Simulation summary

cubic CrN2 (space group Fd-3m) by DFT (r2SCAN) -> volumetric mass density 2.16 g cm⁻³, cohesive energy of the solid 4.18 eV per atom, N(EF) 0.137 per eV per atom
NaLi2Ba3F9 (space group P63/mmc) by DFT (r2SCAN) -> volumetric mass density 5.16 g cm⁻³, formation energy ΔEcp relative to the most competing phases 35 meV/atom, cohesive energy of the solid 4.94 eV per atom
rhombohedral PtTe (space group R-3m) by r2SCAN+rVV10 -> volumetric mass density 11.69 g cm⁻³, cohesive energy of the solid 4.68 eV per atom, N(EF) 0.443 per eV per atom
orthorhombic RbFeO2 (space group Pna21) by r2SCAN+U -> volumetric mass density 4.20 g cm⁻³
LuN (space group Fm-3m) by DFT-PBE -> volumetric mass density 11.62 g cm⁻³, formation energy ΔEcp relative to the most competing phases -1335 meV/atom, cohesive energy of the solid 6.48 eV per atom, N(EF) 0.02 per eV per atom [experiment: density 11.6 g/cm³ (cubic, 298 K)]
hexagonal Hf3Ta2Ir3 (space group P63/mcm) by DFT (r2SCAN) -> volumetric mass density 16.92 g cm⁻³, cohesive energy of the solid 7.85 eV per atom, N(EF) 0.829 per eV per atom
monoclinic MnNb2O7 (space group C2/c) by r2SCAN+U -> volumetric mass density 5.30 g cm⁻³, formation energy ΔEcp relative to the most competing phases 46 meV/atom
orthorhombic ThTiN3 (space group Pbam) by DFT (r2SCAN) -> volumetric mass density 8.45 g cm⁻³, formation energy ΔEcp relative to the most competing phases 90 meV/atom, cohesive energy of the solid 6.59 eV per atom
Y5Rh3 (space group P63/mcm) by DFT-PBE -> volumetric mass density 6.65 g cm⁻³, formation energy ΔEcp relative to the most competing phases 32 meV/atom, cohesive energy of the solid 5.45 eV per atom, N(EF) 0.98 per eV per atom
hexagonal TaRhSn (space group P63mc) by DFT (r2SCAN) -> volumetric mass density 12.14 g cm⁻³, formation energy ΔEcp relative to the most competing phases 224 meV/atom, cohesive energy of the solid 5.85 eV per atom, N(EF) 0.21 per eV per atom
tetragonal RaCuSi2O6 (space group P4/mmm) by DFT (r2SCAN) -> volumetric mass density 5.03 g cm⁻³, formation energy ΔEcp relative to the most competing phases 13 meV/atom, cohesive energy of the solid 5.83 eV per atom
LiFeMo2O8 (space group P-1) by r2SCAN+U -> volumetric mass density 3.97 g cm⁻³, formation energy ΔEcp relative to the most competing phases 0 meV/atom
monoclinic NaScW2O8 (space group P2) by DFT (r2SCAN) -> volumetric mass density 6.56 g cm⁻³, formation energy ΔEcp relative to the most competing phases 8 meV/atom, cohesive energy of the solid 6.33 eV per atom [experiment: NaScW2O8 (P2/c): density 6.34 g/cm³ (single crystal)]
triclinic GaMoO3 (space group P-1) by DFT (r2SCAN) -> volumetric mass density 6.77 g cm⁻³, formation energy ΔEcp relative to the most competing phases 85 meV/atom, cohesive energy of the solid 5.31 eV per atom
tetragonal Ca2Lu2Si2O (space group I4/mmm) by DFT (r2SCAN) -> volumetric mass density 5.36 g cm⁻³, formation energy ΔEcp relative to the most competing phases 14 meV/atom, cohesive energy of the solid 5.00 eV per atom, N(EF) 0.08 per eV per atom
perovskite YMnO3 by r2SCAN+U -> volumetric mass density 5.60 g cm⁻³, formation energy ΔEcp relative to the most competing phases 7 meV/atom [experiment: YMnO3 (hexagonal, P63cm): density 5.14 g/cm³ (single crystal)]
orthorhombic ThNiSn (space group Pnma) by DFT (r2SCAN) -> volumetric mass density 10.34 g cm⁻³, cohesive energy of the solid 5.21 eV per atom, N(EF) 0.362 per eV per atom
triclinic Pd2Se3Cl (space group P-1) by r2SCAN+rVV10 -> volumetric mass density 6.08 g cm⁻³, formation energy ΔEcp relative to the most competing phases 33 meV/atom, cohesive energy of the solid 3.46 eV per atom
cubic Ca3PCl3 (space group Pm-3m) by DFT (r2SCAN) -> volumetric mass density 2.33 g cm⁻³, formation energy ΔEcp relative to the most competing phases -26 meV/atom, cohesive energy of the solid 4.25 eV per atom
triclinic C4H6S4 (space group P-1) by r2SCAN+D4 -> volumetric mass density 1.65 g cm⁻³, formation energy ΔEcp relative to the most competing phases 171 meV/atom
orthorhombic BaGa2Se4 (space group Cccm) by DFT-PBE -> volumetric mass density 4.67 g cm⁻³, formation energy ΔEcp relative to the most competing phases -48 meV/atom, cohesive energy of the solid 3.62 eV per atom [experiment: density 4.78 g/cm³ (SrAl2Se4 type, directly measured density)]
α-PbF2 (space group Pnma) by r2SCAN+rVV10 -> volumetric mass density 8.72 g cm⁻³, cohesive energy of the solid 4.22 eV per atom [experiment: density 8240 kg/m³ (orthorhombic, 298 K), cohesive energy 244.2 kcal/mol (PbCl2 type)]
monoclinic Ni3F8 (space group P2) by r2SCAN+U -> volumetric mass density 4.33 g cm⁻³, formation energy ΔEcp relative to the most competing phases 45 meV/atom
rhombohedral Li2ZnV3O8 (space group R3) by r2SCAN+U -> volumetric mass density 4.24 g cm⁻³, formation energy ΔEcp relative to the most competing phases 31 meV/atom
hexagonal BaCoO3 by DFT (r2SCAN) -> volumetric mass density 6.22 g cm⁻³, cohesive energy of the solid 5.11 eV per atom, N(EF) 0.495 per eV per atom [experiment: density 6.1 g/cm³ (BaNiO3 type)]
monoclinic Ca4Fe2Ti2O11 (space group Cc) by DFT (r2SCAN) -> volumetric mass density 4.02 g cm⁻³, formation energy ΔEcp relative to the most competing phases 13 meV/atom, cohesive energy of the solid 6.02 eV per atom
monoclinic BeSiN2 (space group P21/c) by DFT (r2SCAN) -> volumetric mass density 3.12 g cm⁻³, formation energy ΔEcp relative to the most competing phases 64 meV/atom, cohesive energy of the solid 5.85 eV per atom [experiment: BeSiN2 (wurtzite, P63mc): density 3.24 g/cm³ (X-ray density)]
hexagonal LaPtP (space group P63/mmc) by DFT-PBE -> volumetric mass density 9.45 g cm⁻³, formation energy ΔEcp relative to the most competing phases -107 meV/atom, cohesive energy of the solid 5.82 eV per atom, N(EF) 0.32 per eV per atom
rhombohedral GdCl2 (space group R3m) by r2SCAN+D4 -> volumetric mass density 4.77 g cm⁻³
tetragonal La2Co4Ge3Sb (space group P4mm) by DFT (r2SCAN) -> volumetric mass density 7.79 g cm⁻³, formation energy ΔEcp relative to the most competing phases 75 meV/atom, cohesive energy of the solid 4.62 eV per atom, N(EF) 0.53 per eV per atom
rhombohedral DyCu3S3 (space group R-3) by DFT (r2SCAN) -> volumetric mass density 6.13 g cm⁻³, formation energy ΔEcp relative to the most competing phases -3 meV/atom [experiment: DyCu3S3 (trigonal, P-3): density 5.94 g/cm³ (pycnometric)]
TlBa4Cu3O8 (space group I4/mmm) by DFT (r2SCAN) -> volumetric mass density 6.68 g cm⁻³, cohesive energy of the solid 4.59 eV per atom